DFT results

At the PBE level, a neutral phosphorus vacancy defect in tetragonal niobium oxide phosphate (NbPO5) (P4/nmm, #129) (28-atom cell) shows an average outward displacement of the defect's nearest neighbors of -0.143 Å and a displacement d_max of the most displaced host atom of 0.321 Å.
At the r2SCAN level, a neutral ruthenium vacancy defect in cubic Ru3RhAl4 (Im-3m, #229) (32-atom cell) shows an average outward displacement of the defect's nearest neighbors of 0.031 Å and a displacement d_max of the most displaced host atom of 0.037 Å.
According to r2SCAN, a neutral germanium vacancy defect (site 2 of 2) in rhombohedral Si2CGe (R3m, #160) (32-atom cell) has an average outward displacement of the defect's nearest neighbors of -0.486 Å and a displacement d_max of the most displaced host atom of 0.576 Å.
According to PBEsol, a neutral O vacancy (site 2 of 6) in Cd3Ga2O6 (Cm) (33-atom cell) has an average outward displacement of the defect's nearest neighbors of -0.295 Å and a displacement d_max of the most displaced host atom of 0.303 Å.